{"compound": "Al1 Bi4 In3", "space_group": "P-43m", "method": "DFT (PBEsol)", "remark": "without LO-TO splitting", "highest-frequency Γ mode without LO–TO splitting [cm^-1]": 251}
{"compound": "S1 Te1 Ti1", "system": "sheet, uniaxial strain of -0.75% in the sheet plane, transverse to the shortest primitive vector", "method": "revPBE", "N(E) within ~0.2 eV of E_F [states/eV per atom]": 0.312, "total energy per atom referenced to zero strain [meV/atom]": 0.428, "in-plane uniaxial stress (+ tensile, − compressive) [N/m]": -0.421}
{"compound": "N2 Nb1 Ru1", "space_group": "P-6", "method": "DFT (r2SCAN)", "N(E) within ~0.4 eV of E_F [states/eV per atom]": 0.580}
{"compound": "ScInAlN3", "space_group": "P3m1", "system": "on the lattice of ScGaAlN3", "method": "DFT (PBE)", "computed minimum direct energy gap [eV]": 2.358}